atomic F on the Si-terminated tetragonal MoSi2(112) surface, 1.2 F atoms/nm², most stable site | BEEF-vdW on rescaled rev-vdW-DF2 geometries (remark: the same calculation in rev-vdW-DF2 missed its lab check on pure metals) | adsorption energy (F taken from gaseous HF minus ½ H2, negative if exothermic): -1.75 eV
gaseous SiEtF3, name: ethyltrifluorosilane | PBE0-D3(BJ)//ωB97X-D3(BJ) (remark: not checked against measurements) | vertical ionisation energy (VIE): 11.80 eV | adiabatic ionisation potential (AIP): 10.64 eV
an isolated pair of neutral Al and Y atoms, lowest electronic state found, the interaction energy over the bare nuclei's repulsion | scalar-relativistic r2SCAN (remark: not checked against measurements) | screening function of the repulsive pair potential at 0.5 Å: 0.0714 | screening function of the repulsive pair potential at 0.6 Å: 0.0480 | screening function of the repulsive pair potential at 0.7 Å: 0.0337 | screening function of the repulsive pair potential at 0.8 Å: 0.0250 | screening function of the repulsive pair potential at 0.9 Å: 0.0191 | screening function of the repulsive pair potential at 1 Å: 0.0146
CH₃O adsorbed on the Rh(111) surface precovered with 9.9 × 10^14 CO/cm², 1.01 nm² cell | rev-vdW-DF2 | shortest O–Rh bond length between adsorbate and surface: 2.11 Å | maximum C–H bond distance in the adsorbate: 1.10 Å | intra-adsorbate C–O bond length: 1.44 Å
organosilicate glass (SiCOH) with one methyl group to three Si (modelled as Si30C10O55H30), one Xe atom, at one cell's bottleneck, centred 1.46 Å from the nearest atom of the undisturbed glass, closest contact Xe to H 2.86 Å | transition-state theory on r2SCAN+rVV10 (remark: not checked against measurements; the glass is a bond-switching model; uncertain by an order of magnitude or more; a real film may be far more permeable) | log10 permeability coefficient (mol m⁻¹ s⁻¹ Pa⁻¹) for that cell at 25 °C, dilute gas: -31.6 | log10 permeability coefficient (mol m⁻¹ s⁻¹ Pa⁻¹) for that cell at 200 °C, dilute gas: -25.2 | log10 permeability coefficient (mol m⁻¹ s⁻¹ Pa⁻¹) for that cell at 400 °C, dilute gas: -21.9
gaseous GeCl2(PH3), name: dichloro(phosphine)germanium | ωB97M-V//ωB97X-D3(BJ) (remark: not checked against measurements) | vertical ionisation energy (VIE): 9.26 eV | adiabatic ionisation potential (AIP): 8.66 eV | EA (adiabatic, anion made up of loosely associated fragments): 1.25 eV | anion vertical detachment energy (anion consists of loosely bound fragments): 1.77 eV
bare Ru(0001) versus amorphous SiO2 with 4.1 F per nm², initial uptake of tricarbonyl(trimethylenemethane)ruthenium with no inhibitor, precursor at 10 Pa | transition-state theory on r2SCAN+rVV10 (no better than guessing on published processes) (remark: this method missed its lab check on sticking probabilities; first steps on ideal surfaces, not a film's selectivity; one patch of a glass that a learned potential made; the slab has a lower form; this approach missed its lab check on selectivity; uptake on Ru(0001) may be too high; uptake on fluorinated SiO2 may be too low) | log10 of the uptake rate on Ru(0001) over that on fluorinated SiO2 (150 °C): 21.4 | log10 of the uptake rate on Ru(0001) over that on fluorinated SiO2 (250 °C): 18.0 | log10 of the uptake rate on Ru(0001) over that on fluorinated SiO2 (350 °C): 15.7
gas-phase dissociative ionization e⁻ + GaCl3(OMe2) → GaCl2(OMe2)⁺ + Cl + 2 e⁻ | PBE0-D3(BJ)//ωB97X-D3(BJ) (remark: not checked against measurements) | thermochemical onset at 0 K: 10.96 eV